Simulation summary

orthorhombic RbScGaF7 in #38 by DD-r²SCANH → calculated smallest direct gap 10.28 eV